{"formula": "orthorhombic selenium dioxide (SeO2)", "sg": "P2_12_12_1", "case": "(1 2 0)-oriented surface", "xc": "r2SCAN+rVV10", "E_surf [J m⁻²]": 0.38}
{"formula": "BaAg8", "sg": "Imm2", "case": "(011) surface", "xc": "r²SCAN", "E_surf [J m⁻²]": 0.76}
{"formula": "rhombohedral AlHS(0001) slab", "sg": "R3m", "xc": "r2SCAN+rVV10", "E_surf [J m⁻²]": 0.10}
{"formula": "orthorhombic NaCaPbInSe4(0 1 0) slab", "sg": "Imma", "xc": "r²SCAN", "E_surf [J m⁻²]": 0.38}